r2SCAN+rVV10 run on tetradymite-type Sb₂SeTe₂ (remark: doubtful: it includes the strain energy of another functional's geometry) finished: heat of formation = -0.19 eV atom⁻¹
PET-OMat-S (machine-learned potential) run on AlGaO₃ (#161), under biaxial strain of +1.2% in the (0001) plane finished: V/N = 9.5 Å³/atom